Formula & Symmetry & Functional & N(E) within ~0.2 eV of E$_F$ [states/eV per atom] & Spin polarisation of the electronic states near the Fermi level [%] & Largest atomic spin magnetic moment [Bohr magnetons] \\
\hline
ZnNi5 & Cmmm & HSE06 & 0.338 & -43.19 & 0.790 \\